Compound & Case & Method & Remark & Result \\
\hline
gaseous Sn(hmds)(OH) & name: (bis(trimethylsilyl)amido)(hydroxo)tin & ωB97M-V//ωB97X-D3(BJ) & - & N 2p share of the orbital emptied by vertical ionization 53 %; C 2p share of the orbital emptied by vertical ionization 18 %; Sn 5p share of the orbital emptied by vertical ionization 7 %; Sn 5s share of the orbital emptied by vertical ionization 7 %; O 2p share of the orbital emptied by vertical ionization 6 %; root-mean-square radius of the orbital emptied by vertical ionization 2.2 Å \\
Sc-doped rocksalt Zn0.67Mg0.33O with Sc on 8.33% of cation sites and charge-compensating cation vacancies on 4.17% & relaxed lattice parameters and positions (zero stress), one Zn26Mg16Sc4O48 SQS, no configurational averaging & r2SCAN+rVV10 & not checked against measurements & lattice constant a 4.250 Å \\
amorphous In-Ga-Zn oxide (In:Ga:Zn = 10:1:1) & O atom (bonded to 4 In at 2.12 to 2.38 Å), defect-free, quenched sample 6 & r2SCAN with semicore states & such values missed their lab check; a learned potential made the glass & quadrupole coupling C_Q of ¹⁷O 1.49 MHz \\
GaP (gallium(III) phosphide) & Hf_Ga center, μ_tot(q = 0) = 1 μB, μ_tot(q = -1) = 2 μB & HSE & - & mass-weighted displacement ΔQ between the charge states (0/-1) 1.01 amu^½ Å; largest displacement of an atom between the charge states (0/-1) 0.03 Å \\
NH3-assisted hydrolysis of the Si–O bond of Si(OH)2–O in the cyclic cluster Si(OH)2O(SiH2O)3 modelling SiO2, in aqueous solution & 3 extra explicit H2O, [etchant] = 1 M, associative pathway & r2SCAN-D4/SMD//B3LYP-D4 & this method missed its lab check & Gibbs energy barrier at 25 °C (largest rise from the reactants or any minimum reached first) 54.2 kJ/mol; log10 of the Eyring rate per bond in s⁻¹ (25 °C, 1 mol/L of etchant) 3.3 \\
bond cleavage in CH3CH(CH3)OH* yielding CH3C(CH3)OH* and H* on the (111) facet of Rh after preadsorption of 1.9 C5H4Et per nm² & simulation cell of 1.57 nm² in the surface plane & harmonic transition-state theory on RPBE//rev-vdW-DF2 & may be too fast, as any rise to the separated fragments isn't counted & log10 of the forward rate constant in s⁻¹ (200 °C) 4.7; log10 of the forward rate constant in s⁻¹ (300 °C) 6.1; log10 of the forward rate constant in s⁻¹ (400 °C) 7.2 \\
diamond (carbon) & B_C–V_C pair, μ_tot(q = -1) = 2 μB, μ_tot(q = -2) = 1 μB & HISS & the pair isn't bound at some charges & mass-weighted displacement ΔQ between the charge states (-1/-2) 0.60 amu^½ Å; largest displacement of an atom between the charge states (-1/-2) 0.11 Å \\
Al(C2H5)3 adsorbed on Al-terminated RuAl(100) precovered with 1.9 dmbd per nm² & 1.61 nm² cell, dmbd: 2,3-dimethylbutadiene & optB88-vdW//rev-vdW-DF2 & the same calculation in rev-vdW-DF2 missed its lab check on clean surfaces; the clean surface's cell may differ in width & change in adsorption energy from the clean surface (positive if weaker) 0.64 eV \\